r²SCAN gives Cr3FeS4 in I-42m (remark: doubtful: the cell isn't fully relaxed) a density of electronic states g(E) within roughly 0.2 eV on either side of the Fermi level of 1.217 states/eV per atom, a spin polarization P close to the Fermi level of -2.87 % and a largest single-site spin moment (m_max) of 3.780 Bohr magnetons.